First-principles data

At the r²SCAN level, Sn6Te2Se3 (space group C2) shows a volume of 29.4 Å3/atom.
According to HSE12s, a (11-20)-oriented surface of MgCd4S5 (space group R3m, #160) (8.2 Å thick) has an ionization potential (IP) of 6.78 eV.
According to r²SCAN, a neutral tellurium vacancy in NiTeS2 (space group R-3m, #166) (28-atom host supercell) has a near-Fermi-level density of states (DOS, window half-width ≈ 0.4 eV) of 0.585 states/eV per atom.
At the MACE-MPA-0 (machine-learned potential) level, gallium incorporated on the tin sublattice in Pd8AuSn2 (space group P-1, #2) (site fraction 1/6) shows a substitution energy E_sub of -0.08 eV.